First-principles data

compound  case  method  remark  result
TiN(111) ending in a complete oxygen layer at the would-be nitrogen sites, with every third O atom bonded to H  Mo(C6H6)2 adsorbed, 0.93 nm² supercell  r2SCAN+rVV10  -  Δμ per cell on adsorption (positive for positive end outward) 0.35 e Å; change in work function upon adsorption -0.69 eV; zero-point vibrational energy correction to E_ads 0.04 eV; harmonic-limit adsorption entropy at 250 °C, 1 bar -165 J/(mol K)
clean W(110)  reaction MoO2Cl2 → MoOCl2* + O* at a full inhibitor layer of butanethiol (bound by BuSH → C4H9S* + ½ H2; 6.1 per nm²), less one molecule per cell,, at a gas pressure of 10 Pa, in a 1.48 nm² simulation cell  transition-state theory on r2SCAN+rVV10  not checked against measurements; from a constrained structure, not a true saddle; the rate leaves out the wait in a deeper state, so may be far too fast; the reference layer relaxed to a lower form; the top may be a constrained point on the way into the layer; with estimated vibrations  log10 of the reverse rate constant in s⁻¹ at 400 °C -13.7; log10 of the reactive uptake coefficient at 400 °C 0.0
amorphous SiO2 film surface with an areal OH density of 4.1/nm²  reaction O-[C3H9Si]* + AlHMe2 → O-AlHMe* + [C3H9Si]Me (AlHMe2 = hydridodimethylaluminium) at a full inhibitor layer of (dimethylamino)trimethylsilane (bound by SiMe3(NMe2) + H* → SiC3H9* + C2H7N; 2.8 per nm²), less one molecule per cell,, 1.45 nm² supercell  HSE06-D3(BJ)//r2SCAN+rVV10  not checked against measurements; one patch of a glass that a learned potential made; the slab has a lower form  transition-state level, with the zero of energy at the separated reactants 0.72 eV; activation energy E_a referenced to the adsorbed state 1.70 eV; adsorbed-product state energy with respect to the isolated reactants -0.45 eV; overall reaction energy, separated reactants to separated products -0.42 eV
amorphous HfO2 with 6.7 OH per nm²  reaction C6H15OSi* + H2O → C6H16OSi + OH* at a full inhibitor layer of butyl(dimethylamino)dimethylsilane (bound by SiMe2(nBu)(NMe2) + H* → SiC6H15* + C2H7N; 2.5 per nm²), 1.19 nm² cell  optB88-vdW//r2SCAN+rVV10  r2SCAN+rVV10 missed its lab check on layers' densities and losses; one patch of a glass that a learned potential made; other bonds change too  adsorbed-product state energy with respect to the isolated reactants -0.47 eV; overall reaction energy, separated reactants to separated products 0.87 eV; desorption energy of the gaseous by-product 1.34 eV
clean Cu(111)  tricarbonyl(trimethylenemethane)ruthenium adsorbed on a full inhibitor layer of butyl(dimethylamino)dimethylsilane (bound by SiMe2(nBu)(NMe2) → SiC8H20N* + ½ H2; 1.3 per nm²), less one molecule per cell,, 1.48 nm² supercell  optB88-vdW//r2SCAN+rVV10  not checked against measurements  adsorption energy for molecular (undissociated) adsorption, negative if favourable -0.65 eV
bare Ru(0001)  bis(ethylcyclopentadienyl)ruthenium adsorbed on a full inhibitor layer of imidazole (bound by imidazole → C3H3N2* + ½ H2; 4.4 per nm²), less one molecule per cell,, 1.57 nm² cell  r2SCAN+rVV10  -  shortest distance from the molecule's H to the surface's Ru 2.37 Å; precursor Ru height above the top non-hydrogen atom of the undisturbed layer 0.8 Å; total Bader charge of the adsorbed molecule 0.09 e